{"compound": "Sn3Ba2O8", "space_group": "C2/m, #12", "system": "-1.5% (001) biaxial strain", "method": "GGA-PBEsol", "softest optical mode frequency at q = 0 (negative if unstable) [cm^-1]": 90.57}
{"compound": "AgPdSrBa", "space_group": "F-43m, #216", "method": "GGA-PBEsol", "softest optical mode frequency at q = 0 (negative if unstable) [cm^-1]": 48.13, "total EPC strength λ": 0.397, "average distance an electron travels between collisions at 300 K [nm]": 6.619}
{"compound": "Co3RuSc2", "space_group": "R-3m, #166", "method": "GGA-PBEsol", "softest optical mode frequency at q = 0 (negative if unstable) [cm^-1]": 122.4}
{"compound": "Al3InAs4", "space_group": "P-43m, #215", "system": "uniaxial strain ε = -0.8% along [001]", "method": "GGA-PBEsol", "softest optical mode frequency at q = 0 (negative if unstable) [cm^-1]": 65.87, "isotropic average of the lattice thermal conductivity tensor at 300 K [W/m-K]": 22.91, "κ_lat ⊥ c at 300 K [W/m-K]": 23.18, "κL,c(300 K) [W/m-K]": 22.35, "κl,avg (300 K, no isotope scattering) [W/m-K]": 22.94}
{"compound": "In2Te", "space_group": "P-3m1, #164", "method": "GGA-PBEsol", "softest optical mode frequency at q = 0 (negative if unstable) [cm^-1]": 78.50}
{"compound": "Zn3Pt2Sc", "space_group": "P6/mmm, #191", "method": "HSE", "softest optical mode frequency at q = 0 (negative if unstable) [cm^-1]": 44.02}
{"compound": "AlLa3S", "space_group": "Pm-3m, #221", "system": "at the lattice parameters of La3ScS", "method": "HSE", "softest optical mode frequency at q = 0 (negative if unstable) [cm^-1]": -51.01}
{"compound": "Cu2ZrCl6", "space_group": "R3", "method": "r2SCAN+D3(BJ)", "softest optical mode frequency at q = 0 (negative if unstable) [cm^-1]": 55.47}
{"compound": "L10 CuPd", "method": "AM05", "softest optical mode frequency at q = 0 (negative if unstable) [cm^-1]": 230.4}
{"compound": "In2Au2MgBa", "space_group": "P-3m1, #164", "method": "DFT-LDA", "softest optical mode frequency at q = 0 (negative if unstable) [cm^-1]": 39.71}
{"compound": "Ga2InSbAs2", "space_group": "Imm2, #44", "method": "DFT-LDA", "softest optical mode frequency at q = 0 (negative if unstable) [cm^-1]": 44.74}
{"compound": "Ca4La4IrRu", "space_group": "I4/mmm", "system": "+1% biaxial strain in the (001) plane, other dimensions held", "method": "PET-OMat-S (machine-learned potential)", "softest optical mode frequency at q = 0 (negative if unstable) [cm^-1]": -33.87}
{"compound": "Cu2Ni3Y", "space_group": "P6/mmm, #191", "method": "MACE-MPA-0 (machine-learned potential)", "softest optical mode frequency at q = 0 (negative if unstable) [cm^-1]": 59.84}
{"compound": "InAl2P2As", "space_group": "I-4m2", "system": "-2.4% uniaxial strain along [110]", "method": "GGA-PBEsol", "softest optical mode frequency at q = 0 (negative if unstable) [cm^-1]": 75.80, "isotropic average of the lattice thermal conductivity tensor at 300 K [W/m-K]": 24.88, "κ_lat ⊥ c at 300 K [W/m-K]": 28.35, "κl,avg (300 K, no isotope scattering) [W/m-K]": 24.94}
{"compound": "GaAlSb2", "space_group": "P2/m", "method": "GGA-PBEsol", "softest optical mode frequency at q = 0 (negative if unstable) [cm^-1]": 35.89, "isotropic average of the lattice thermal conductivity tensor at 300 K [W/m-K]": 14.78, "κl,avg (300 K, no isotope scattering) [W/m-K]": 14.96}
{"compound": "RuLaBa2O6", "space_group": "P-1, #2", "system": "-0.5% (100) biaxial strain", "method": "GGA-PBEsol", "remark": "not the ground state", "softest optical mode frequency at q = 0 (negative if unstable) [cm^-1]": 38.56}
{"compound": "Al2GaAs3", "space_group": "Immm, #71", "method": "PET-OMAD-S (machine-learned potential)", "softest optical mode frequency at q = 0 (negative if unstable) [cm^-1]": 67.51}
{"compound": "w-BN", "space_group": "P63mc, #186", "system": "applied [11-20]–[1-100] shear of +0.75%", "method": "r²SCAN", "softest optical mode frequency at q = 0 (negative if unstable) [cm^-1]": 486.9}
{"compound": "Ba2GeO4", "space_group": "Ama2, #40", "method": "rigid-ion Morse (force field)", "softest optical mode frequency at q = 0 (negative if unstable) [cm^-1]": 19.48}
{"compound": "Ag2RuSc3", "space_group": "P4/mmm, #123", "system": "uniaxial strain ε = +2% along [001]", "method": "r²SCAN", "softest optical mode frequency at q = 0 (negative if unstable) [cm^-1]": 74.98}
{"compound": "GaPO4", "space_group": "C2221, #20", "method": "r²SCAN", "softest optical mode frequency at q = 0 (negative if unstable) [cm^-1]": 63.88}
{"compound": "Sn2ZrTiAs2", "space_group": "P4mm, #99", "method": "GGA-PBEsol", "softest optical mode frequency at q = 0 (negative if unstable) [cm^-1]": 23.64}
{"compound": "InB3P2Sb2", "space_group": "P-4m2, #115", "method": "r²SCAN", "softest optical mode frequency at q = 0 (negative if unstable) [cm^-1]": 75.00}
{"compound": "MgTe", "space_group": "R-3m, #166", "system": "+0.5% (0001) biaxial strain", "method": "HSE06+D3(BJ)", "softest optical mode frequency at q = 0 (negative if unstable) [cm^-1]": 64.18}